Calculations on the bond scission of adsorbed OBO that gives BO* and O* on iridium (111) with r2SCAN+rVV10//rev-vdW-DF2 (remark: the same calculation in rev-vdW-DF2 missed its lab check) yield an activation barrier from the adsorbed reactant of 1.57 eV. Calculations on the aqueous cleavage of the Si-N bond of SiF-NH at a corner of the cage Si4(NH)6, whose other corners bear H (a cluster model of silicon nitride) by HF2⁻ (3 further explicit waters, etchant at 1 mol/L, associative path) with ωB97M-V/SMD//B3LYP-D4 (remark: this method missed its lab check) yield an electronic energy of the reactant complex relative to the separated reactants of -31.5 kJ/mol, an electronic energy of the first transition state relative to the separated reactants (Si-F forms and H transfer) of -19.4 kJ/mol, an electronic energy of the first intermediate relative to the separated reactants (adduct) of -97.0 kJ/mol, an electronic energy of the second intermediate relative to the separated reactants (adduct) of -104.4 kJ/mol, an electronic energy of the second transition state relative to the separated reactants (Si-N breaks) of -96.5 kJ/mol and an electronic energy of the product complex relative to the separated reactants of -172.4 kJ/mol. Calculations on substitutional N on the O site in amorphous In-Ga-O (In:Ga = 1:1) (on a threefold-coordinated O site with Ga (1.88, 1.93 Å) and In (2.17 Å) neighbors in the pristine host) with HSE06 (remark: a learned potential made the glass; not checked against measurements, and a related check on crystals missed; a single hole may be bound too weakly; one site in one model) yield a transition level below conduction band (+1/0) of 0.37 eV, a transition level below conduction band (0/-1) of 0.84 eV, a transition level above valence band (+1/0) of 2.46 eV and a transition level above valence band (0/-1) of 2.00 eV. With transition-state theory on HSE06-D3(BJ)//r2SCAN+rVV10, we obtain for H2 adsorbed on a full inhibitor layer of acetic acid (bound by AcOH + OH* → C2H3O2* + H2O; 0.7 per nm²) on SiOCH, modeled as methylated amorphous SiO2 with 2.8 Si-CH3 and 1.4 OH per nm² (1.45 nm² supercell, gas pressure 10 Pa) (remark: r2SCAN+rVV10 missed its lab check on layers' densities and losses; one patch of a glass that a learned potential made; the slab may have a lower form) a log10 of the equilibrium fractional coverage by the intact molecule, ignoring reactions (250 °C) of -7.2. With r2SCAN-D4/SMD//B3LYP-D4, we obtain for the aqueous cleavage of the Si-N bond of Si(NH2)-NH at a corner of the cage Si4(NH)6, whose other corners bear H (a cluster model of silicon nitride) by H3PO4 (3 further explicit waters, etchant at 1 mol/L, direct path with no adduct) (remark: this method missed its lab check; ωB97M-V's Si-N barriers are far below those from measured etch rates) a Gibbs energy barrier at 25 °C (largest rise from the reactants or any minimum reached first) of 21.8 kJ/mol and a log10 of the Eyring rate per bond in s⁻¹ (25 °C, 1 mol/L of etchant) of 9.0. With r2SCAN-D4//ωB97X-D3(BJ), we obtain for Si2F6 → SiF3SiF2 + F (gas phase) (parent molecule: hexafluorodisilane) (remark: not checked against measurements) a bond dissociation energy at 0 K of 6.68 eV. Calculations on gaseous B(OEt)3 (name: triethoxyborane (TEB)) with r2SCAN-D4//ωB97X-D3(BJ) (remark: not checked against measurements) yield a vertical ionization energy of 9.37 eV and an adiabatic ionization energy of 9.23 eV. With r2SCAN-D4//ωB97X-D3(BJ), we obtain for the gas-phase ion-pair formation e⁻ + Ge(SiMe3)Cl3 → GeCl3⁻ + SiMe3⁺ + e⁻ (remark: not checked against measurements) a thermochemical threshold energy at 0 K of 5.76 eV. With r2SCAN-D4//ωB97X-D3(BJ), we obtain for the gas-phase protolysis Mo(CH2CHCH2)Cp(CO)2 + HI → MoCpI(CO)2 + CH3CHCH2 (remark: the same calculation in ωB97M-V missed its lab check on transition metals' reaction enthalpies) a reaction enthalpy at 298 K of 0.1 kJ/mol. Calculations on a surface Si atom (bonded to 4 Ni and Si, and to Si of the adsorbate; 0.2 Å above the adsorbate-free surface's top heavy atom) beside reacted SiMe3F (split into C3H9Si (on Si) and F (on Si)) on bare NiSi (010) substrate (Pnma axes, b < a, c) (surface coverage 0.89 nm⁻²) with RPBE ΔSCF on r2SCAN+rVV10 geometries (remark: its lab check passed, but had no case like this; the thin slab distorts; the surface is metastable, as it has a lower form; other products may be lower) yield a core-level Si 2p3/2 binding energy (from the Fermi level, calibrated to one measured line) of 99.02 eV and a core-level Si 2p3/2 binding-energy shift (relative to the substrate's own line) of -0.65 eV. Calculations on an O vacancy (charge +1; the missing O was bonded to 4 Zn; nearest metals Zn at 1.7 Å, Zn at 1.7 Å, Zn at 2.2 Å, Zn at 3.2 Å and Zn at 3.3 Å) in amorphous Ga-Zn-O with Ga:Zn = 1:2 with HSE06 (remark: not checked against measurements; a learned potential made the glass; the structure isn't a minimum in HSE06) yield an energy relative to the mean of the two neighbouring charge states (positive if this form is never stable) of 0.60 eV. With r2SCAN+rVV10, we obtain for the reaction AlMe3 → C3H8Al* + H* (by C-H scission; AlMe3 = trimethylaluminium) on bare Cu(111) (0.88 nm² cell) (remark: this method missed its lab check on barriers) an activation barrier (from the adsorbed state) of 1.01 eV and a transition-state energy (relative to the separated reactants) of -0.09 eV. Calculations on polar orthorhombic (Pca21) Hf0.25Zr0.75O2 with Y on 12.5% of the cation sites and compensating vacancies on 3.12% of the O sites (stress-free, one quasi-random Zr21Hf7Y4O62 cell) with HSE06 (remark: not checked against measurements; a more distorted form of the stress-free polar phase is lower) yield a Hill bulk modulus of 203 GPa and a Hill shear modulus of 89 GPa. Calculations on Ni_B in c-BN (uncharged, 3 unpaired e⁻) with PBEsol (remark: its small supercell probably lowers the symmetry; from a small supercell, whose images affect the defect strongly) yield an on-site force constant of Ni (softest direction) of 29.3 eV/Å², an on-site force constant of Ni (intermediate direction) of 29.3 eV/Å² and an on-site force constant of Ni (stiffest direction) of 29.6 eV/Å². With PBEsol on rescaled r2SCAN geometries, we obtain for a free-standing [100] NW (diameter 0.86 nm) of NiSi2 [Fm-3m] (24 atoms per unit cell, composition Ni8Si16, T = 300 K, transport along the wire axis) (remark: not checked against measurements; run without spin, though it may be magnetic) a ballistic conductance of 5.46 G₀, a ballistic conductance per cross-sectional area of 0.728 ×10¹⁵ S/m², a ratio to the bulk's ballistic conductance per area of 1.32 and a ratio to the bulk's conductivity (at the same constant relaxation time) of 0.679. With rev-vdW-DF2, we obtain for cyclo[C(CHC)CHCHCHCH] adsorbed on Ru(0001) precovered with 2.0 CN per nm² (1.02 nm² cell) (remark: this method missed its lab check on clean surfaces) a formation energy (against CH4(g) and H2(g)) of 5.51 eV and a change in adsorption energy from the clean surface (positive if weaker) of -0.04 eV. With LDA on r2SCAN+rVV10 geometries, we obtain for a freestanding ZrO2 membrane with (001) faces and 12 cation layers, derived from the polar oIII polymorph (Pca2_1) (polar along c, each face carrying 2 H2O per 27 Å² cell, with 1 H⁺ fewer on the positive face and 1 more on the negative face) (remark: not checked against measurements; rough, as the bare film leaves this phase) an energy change from the bare film (per cell, taking up H2O, negative if favorable) of -7.471 eV. Calculations on Si–O bond cleavage in Si(OH)3-OSiH3 (a cluster model of SiO2) by H2PO4⁻ in aqueous solution (microsolvated by 3 extra waters, 1 mol/L etchant, associative route) with r2SCAN-D4/SMD//B3LYP-D4 (remark: this method missed its lab check; the change with temperature is unreliable) yield a log10 of the Eyring rate per bond in s⁻¹ (80 °C, 1 mol/L of etchant) of 2.5 and a log10 of the Eyring rate per bond in s⁻¹ (160 °C, 1 mol/L of etchant) of 2.7. With transition-state theory on HSE06-D3(BJ)//r2SCAN+rVV10, we obtain for the ligand transfer F* + SiCl4 → Cl* + SiFCl3, which hands Cl to a top In atom (originally bonded to 6 F) on InF3(01-12) (1.17 nm² cell) (remark: r2SCAN+rVV10 missed its lab check on barriers) a log10 of the rate of crossing the barrier in s⁻¹ (from the gas at 1 Torr, per free site, 150 °C) of 1.6, a log10 of the rate of crossing the barrier in s⁻¹ (from the gas at 1 Torr, per free site, 250 °C) of 1.6, a log10 of the rate of crossing the barrier in s⁻¹ (from the gas at 1 Torr, per free site, 350 °C) of 1.6, a log10 of the rate constant of crossing the barrier in s⁻¹ (from the adsorbed state, 150 °C) of 7.7, a log10 of the rate constant of crossing the barrier in s⁻¹ (from the adsorbed state, 250 °C) of 8.6 and a log10 of the rate constant of crossing the barrier in s⁻¹ (from the adsorbed state, 350 °C) of 9.2. With LDA, we obtain for MgO with the sodium chloride structure (epitaxial (111) film fully strained on VN, R-3m phase) (remark: not checked against measurements) a strain energy relative to the stress-free cell of 40.4 meV per formula unit, a mean in-plane stress (positive if tensile) of -13.4 GPa and an imposed biaxial strain (positive if tensile) of -2.81 %. Calculations on the gas-phase dissociation AsMe⁻ → As⁻ + CH3 with ωB97M-V//ωB97X-D3(BJ) (remark: not checked against measurements) yield a dissociation energy at 0 K of 2.33 eV. Calculations on pseudomorphic Zn/W(110) (2 monolayers) with r2SCAN+rVV10 yield a work function of 4.53 eV, a shortest distance from the first layer to substrate W of 2.69 Å, a Bader charge per atom of the first layer of -0.05 e and a magnitude of the top layer's Hirshfeld spin moment per atom of 0.00 μB. With PBEsol + dilute-defect thermodynamics, we obtain for Lu_Al in Al3Lu [Pm-3m] (remark: not checked against measurements) an effective (Arrhenius) formation energy at 300 °C (stoichiometric crystal) of 2.07 eV, an effective (Arrhenius) formation energy at 300 °C (0.2 at.% excess Al) of 3.67 eV and an effective (Arrhenius) formation energy at 300 °C (0.2 at.% excess Lu) of 0.00 eV. With r2SCAN+rVV10, we obtain for Sn(iPr)(NMe2)3 adsorbed on hydroxylated α-Al2O3(0001), with 15.3 bridging OH per nm² (coverage 0.73 per nm², intact) a shortest hydrogen bond (O-H···N, from the surface's H to the acceptor) of 1.88 Å, a largest change in Sn-N bond length on adsorption of 0.046 Å, a largest change in Sn-C bond length on adsorption of 0.019 Å and a largest change in C-N bond length on adsorption of 0.017 Å.